First-principles data

PBEsol on HSE06 geometries run on wurtzite ZnO (space group P6_3mc), Cu-vacancy pair (Cu_Zn–V_O), charge 0, spin 1/2, about Cs symmetry, nucleus: Zn with 3 O at 2.01 Å, 3.03 Å from the atom with the most spin, mean of 2 alike (remark: this charge is never the stable one; not a gapped ground state in this method) finished: ⁶⁷Zn quadrupolar coupling constant C_Q = 9.04 MHz, N↑ − N↓ in the atom's Voronoi cell = 0.040 electrons
r²SCAN on HSE06 geometries run on InGaZnO4 (space group P2/m), vacancy of O, Ga and Zn ordered in rows, charge +1, spin 1/2, on the O site with 3 In and 1 Zn at a mean 2.12 Å, about Cs symmetry, nucleus: Zn with 4 O at 1.92 to 2.15 Å, 3.78 Å from the atom with the most spin (remark: this charge is never the stable one) finished: ⁶⁷Zn quadrupolar coupling constant C_Q = 31.5 MHz, N↑ − N↓ in the atom's Voronoi cell = 0.085 electrons